DFT results

formula  space group  functional  result
RbTlO2  R-3m  DFT (r2SCAN)  √⟨u²⟩ per Cartesian component for Rb at 298 K 0.109 Å; √⟨u²⟩ per Cartesian component for Tl at 298 K 0.081 Å; √⟨u²⟩ per Cartesian component for O at 298 K 0.096 Å
ordered CdTe0.75S0.25  Pmn2_1  r²SCAN+rVV10  √⟨u²⟩ per Cartesian component for Cd at 298 K 0.154 Å; √⟨u²⟩ per Cartesian component for Te at 298 K 0.134 Å; √⟨u²⟩ per Cartesian component for S at 298 K 0.129 Å
B1 KF  -  DFT (r2SCAN)  √⟨u²⟩ per Cartesian component for K at 298 K 0.125 Å; √⟨u²⟩ per Cartesian component for F at 298 K 0.132 Å
Mn2CrTaO6  R3  r²SCAN+U  √⟨u²⟩ per Cartesian component for Mn at 298 K 0.082 Å; √⟨u²⟩ per Cartesian component for Cr at 298 K 0.055 Å; √⟨u²⟩ per Cartesian component for Ta at 298 K 0.056 Å; √⟨u²⟩ per Cartesian component for O at 298 K 0.076 Å